gas-phase reaction AsH2(nPr) → AsH + C3H8 by PBE0-D3(BJ) (remark: not checked against measurements) => enthalpy of reaction at 298 K 127.2 kJ/mol, reaction entropy at a temperature of 298 K and a pressure of 1 bar 143 J/(mol K)
gas-phase formation of TaHI₄ and AlH₂I from TaI₅ and AlH₃ via ligand exchange by CCSD(T)//ωB97X-D3(BJ) (remark: not checked against measurements) => ΔH_rxn at 298 K -50.1 kJ/mol
gas-phase reaction Ti(CH3)2Cp2 → Ti(CH3)2Cp + Cp by ωB97M-V//PBE0-D3(BJ) (remark: not checked against measurements; unsure, as CCSD(T) disagrees) => enthalpy of reaction at 298 K 307.6 kJ/mol
gas-phase reaction CH3NCHC(CH2)OH → CH2CCHNCH2 + H2O by ωB97M-V//PBE0-D3(BJ) (remark: not checked against measurements) => enthalpy of reaction at 298 K 150.1 kJ/mol
gas-phase formation of CoH(CO)₃ and BH₂CH₂CHCH₂ from Co(CH₂CHCH₂)(CO)₃ and BH₃ via ligand exchange by ωB97M-V//ωB97X-D3(BJ) (remark: not checked against measurements) => ΔH_rxn at 298 K 45.0 kJ/mol, reaction Gibbs free energy (T = 100 °C, p = 1 bar) 27.0 kJ/mol, reaction Gibbs free energy (T = 200 °C, p = 1 bar) 21.9 kJ/mol, reaction Gibbs free energy (T = 300 °C, p = 1 bar) 16.8 kJ/mol, reaction Gibbs free energy (T = 400 °C, p = 1 bar) 11.6 kJ/mol
addition reaction MoOF₄ + SiH₄ → MoH(SiH₃O)F₄ in the gas phase by PBE0-D3(BJ)//ωB97X-D3(BJ) (remark: not checked against measurements) => ΔH_rxn at 298 K 44.3 kJ/mol
gas-phase reaction Al(C2H5)Br2 → AlBr2 + C2H5 by RPBE//PBE0-D3(BJ) (remark: not checked against measurements) => enthalpy of reaction at 298 K 269.4 kJ/mol
the gas-phase insertion Ru(CH3)Cp(CO)2 + SiH2 → Ru(SiH2CH3)Cp(CO)2 by r2SCAN-D4//ωB97X-D3(BJ) (remark: the same calculation in ωB97M-V missed its lab check on transition metals' reaction enthalpies) => ΔH_rxn at 298 K -371.6 kJ/mol
gas-phase reaction Cu(P(CH3)3)(acac) → Cu(acac) + P(CH3)3, acac: acetylacetonate by CCSD(T)//PBE0-D3(BJ) (remark: not checked against measurements) => enthalpy of reaction at 298 K 174.0 kJ/mol
gas-phase reaction Sn(tBu)(NMe2)3 + NH3 → Sn(tBu)(NH2)(NMe2)2 + HNMe2 by r2SCAN-D4//PBE0-D3(BJ) (remark: not checked against measurements) => enthalpy of reaction at 298 K -2.4 kJ/mol
gas-phase formation of Si(CH₃)(OCH₃)₃ and Al(CH₃O)(CH₃)₂ from Si(OCH₃)₄ and Al(CH₃)₃ via ligand exchange by ωB97M-V//ωB97X-D3(BJ) (remark: not checked against measurements) => ΔH_rxn at 298 K -29.2 kJ/mol, reaction Gibbs free energy (T = 100 °C, p = 1 bar) -36.9 kJ/mol, reaction Gibbs free energy (T = 200 °C, p = 1 bar) -39.4 kJ/mol, reaction Gibbs free energy (T = 300 °C, p = 1 bar) -42.1 kJ/mol, reaction Gibbs free energy (T = 400 °C, p = 1 bar) -44.8 kJ/mol
the gas-phase reaction Si2H6 → SiH2 + SiH4 by ωB97M(2)//PBE0-D3(BJ) => enthalpy of reaction at 298 K 221.3 kJ/mol
gas-phase reaction AlH2I → AlHI + H by ωB97M-V//PBE0-D3(BJ) (remark: not checked against measurements) => enthalpy of reaction at 298 K 349.2 kJ/mol
gas-phase reaction Sn(OEt)4 + H2O → Sn(OH)(OEt)3 + EtOH by r2SCAN-D4//PBE0-D3(BJ) (remark: not checked against measurements) => enthalpy of reaction at 298 K 5.7 kJ/mol
gas-phase oxidative addition Rh(C2H4)(acac) + NH3 → RhH(C2H4)(acac)(NH2), acac: acetylacetonate by ωB97M-V//ωB97X-D3(BJ) (remark: this method missed its lab check on transition metals' reaction enthalpies) => ΔH_rxn at 298 K -16.2 kJ/mol, reaction Gibbs free energy (T = 100 °C, p = 1 bar) 40.8 kJ/mol, reaction Gibbs free energy (T = 200 °C, p = 1 bar) 56.0 kJ/mol, reaction Gibbs free energy (T = 300 °C, p = 1 bar) 71.0 kJ/mol, reaction Gibbs free energy (T = 400 °C, p = 1 bar) 85.9 kJ/mol
gas-phase reaction Mo(NMe2)4 + SiH4 → MoH(NMe2)3 + SiH3(NMe2) by ωB97M-V//PBE0-D3(BJ) (remark: not checked against measurements; a ground state's spin is unsure) => enthalpy of reaction at 298 K 39.4 kJ/mol, reaction Gibbs free energy at 298 K and 1 bar 16 kJ/mol, reaction Gibbs free energy at 500 K and 1 bar 0.0 kJ/mol, reaction Gibbs free energy at 700 K and 1 bar -16 kJ/mol
the gas-phase protolysis ScCl3 + N2H4 → Sc(NH2NH)Cl2 + HCl by r2SCAN-D4//ωB97X-D3(BJ) (remark: the same calculation in ωB97M-V missed its lab check on transition metals' reaction enthalpies) => ΔH_rxn at 298 K 22.0 kJ/mol
homogeneous gas reaction in which RuH₂(PF₃)₃ oxidatively adds H₂ to afford RuH₄(PF₃)₃ by r2SCAN-D4//ωB97X-D3(BJ) (remark: the same calculation in ωB97M-V missed its lab check on transition metals' reaction enthalpies; a species has a lower, rearranged form) => ΔH_rxn at 298 K -68.1 kJ/mol
the gas-phase reaction AlH(CH3)Cl → AlHCl + CH3 by ωB97M-V//PBE0-D3(BJ) in PySCF (remark: not checked against measurements) => enthalpy of reaction at 298 K 355.5 kJ/mol
gas-phase reaction Be(OiPr)2 → Be(OH)(OiPr) + propene by r2SCAN-D4//PBE0-D3(BJ) (remark: not checked against measurements) => enthalpy of reaction at 298 K 61.0 kJ/mol
gas-phase reaction Zr(vinyl)Cl3 → ZrHCl3 + C2H2 by CCSD(T)//PBE0-D3(BJ) (remark: not checked against measurements) => enthalpy of reaction at 298 K 191.3 kJ/mol
the gas-phase insertion MoO2I2 + SiH2 → MoO2(SiH2I)I by CCSD(T)//ωB97X-D3(BJ) (remark: the same calculation in ωB97M-V missed its lab check on transition metals' reaction enthalpies; a species has a lower, rearranged form; the bond is only partly broken in the product) => ΔH_rxn at 298 K -189.9 kJ/mol
gas-phase reaction Al(CH2CHCH2)(CH3)2 → Al(CH2CHCH)(CH3) + CH4 by PBE0-D3(BJ) (remark: not checked against measurements) => enthalpy of reaction at 298 K 95.2 kJ/mol, entropy change on reaction at a temperature of 298 K and a pressure of 1 bar 129 J/(mol K)
gas-phase reaction GeMe3(StBu) → GeMe3(SH) + Me2C=CH2 by ωB97M(2)//PBE0-D3(BJ) (remark: not checked against measurements) => enthalpy of reaction at 298 K 70.6 kJ/mol
gas-phase reaction Zn(OtBu)2 + HF → ZnF(OtBu) + tBuOH by CCSD(T)//PBE0-D3(BJ) (remark: not checked against measurements) => enthalpy of reaction at 298 K -16.6 kJ/mol
gas-phase reaction GeMe3(NEtMe) → GeMe3(NHMe) + C2H4 by r2SCAN-D4//PBE0-D3(BJ) (remark: not checked against measurements) => enthalpy of reaction at 298 K 81.2 kJ/mol
gas-phase reaction Al(CH3)2I → Al(CH3)2 + I by CCSD(T)//PBE0-D3(BJ) (remark: not checked against measurements) => enthalpy of reaction at 298 K 363.9 kJ/mol
the gas-phase protolysis Mo(CH2CHCH2)Cp(CO)2 + HCl → Mo(CH2CHCH2)Cl(CO)2 + CpH by PW6B95-D3(BJ)//ωB97X-D3(BJ) (remark: the same calculation in ωB97M-V missed its lab check on transition metals' reaction enthalpies) => ΔH_rxn at 298 K 117.4 kJ/mol
gas-phase reaction MoHI2 → MoI + HI by CCSD(T)//PBE0-D3(BJ) (remark: not checked against measurements) => enthalpy of reaction at 298 K 192.5 kJ/mol
gas-phase oxidative addition Rh(C2H4)2(acac) + H2O → RhH(C2H4)2(acac)(OH), acac: acetylacetonate by r2SCAN-D4//ωB97X-D3(BJ) (remark: the same calculation in ωB97M-V missed its lab check on transition metals' reaction enthalpies) => ΔH_rxn at 298 K 94.6 kJ/mol
homogeneous gas reaction in which RhCl(CO) oxidatively adds H₂O to afford RhH(OH)Cl(CO) by CCSD(T)//ωB97X-D3(BJ) (remark: the same calculation in ωB97M-V missed its lab check on transition metals' reaction enthalpies) => ΔH_rxn at 298 K -15.2 kJ/mol
gas-phase reaction Al(CH3CH2CH2CH2)(CH3)2 → Al(C2H4)(CH3)2 + C2H5 by ωB97M-V//PBE0-D3(BJ) (remark: not checked against measurements) => enthalpy of reaction at 298 K 315.4 kJ/mol